DFT results

compound	symmetry	method	maximum PM-phase persistent d-shell moment [μB]	highest instantaneous on-site magnetic moment of the d electrons [μB]	effective mass enhancement
nickel indium antimonide Ni$_6$InSb	P-6m2	PBEsol+DMFT	0.105	0.987	1.567
CdNi2AuN	P4/mmm	PBEsol+DMFT	0.144	1.047	1.537